| compound | space group | functional | colour CIELAB (L*) | colour CIELAB (a*) | colour CIELAB (b*) | colour CIELAB (C*) |
|---|---|---|---|---|---|---|
| La3Cu2 | P4/mbm | r2SCAN meta-GGA | 85 | -1 | 9 | 9 |
| Sr3Ag2Au | Cmmm, no. 65 | r2SCAN meta-GGA | 71 | 1 | -9 | 9 |
| Ag2SbSeS2 | Cmc21, no. 36 | r2SCAN+rVV10 | 59 | -1 | -5 | 5 |
| Y8PdTe4Se3 | R-3m | r2SCAN+rVV10 | 59 | 8 | 4 | 9 |
| Y2Ti2Ge2C | I4/mmm | r2SCAN meta-GGA | 76 | -1 | 2 | 2 |
| Ca3RhGa3Ge2 | P-62m, no. 189 | r2SCAN meta-GGA | 78 | -6 | 4 | 7 |
| CaMg4In15 | P4/mmm, no. 123 | r2SCAN meta-GGA | 95 | 0.00 | 1 | 1 |
| YCu3Al2 | P6/mmm, no. 191 | r2SCAN meta-GGA | 71 | 12 | 6 | 13 |
| Ba4PtGa4 | P42/nmc | r2SCAN meta-GGA | 78 | -2 | 0.00 | 2 |
| Au5Si2Bi2 | P-1, no. 2 | r2SCAN meta-GGA | 84 | 1 | 4 | 4 |
| Zr5Fe4Zn | P4/mmm, no. 123 | r2SCAN meta-GGA | 77 | 1 | 0.00 | 1 |
| MgRh4Se8 | F-43m, no. 216 | r2SCAN meta-GGA | 71 | -1 | -1 | 2 |
| Pt2Te3 | R-3m, no. 166 | r2SCAN+rVV10 | 85 | -2 | 8 | 9 |
| Sc4MgCu2Ag | R-3m, no. 166 | r2SCAN meta-GGA | 72 | 2 | 2 | 3 |
| PdIn | Cmcm, no. 63 | r2SCAN meta-GGA | 81 | 10 | 14 | 17 |
| Ba2MgPd4Sn3 | P-4m2, no. 115 | r2SCAN meta-GGA | 80 | -5 | 20 | 20 |